Simulation summary

We ran r²SCAN+rVV10 on B_Se in Ge4SeS3 (P-1) (atomically ordered alloy) (remark: this charge state isn't settled) and found that its Q_Bader(B), q = +1 is 0.72 e, its Q_Bader(B), q = -1 is -0.58 e and its Q_Bader(B), q = -3 is -0.75 e.
We ran r2SCAN on B_As in InAl3As4 (P-43m) (atomically ordered alloy) (remark: this charge state isn't settled) and found that its Q_Bader(B), q = 0 is -1.99 e.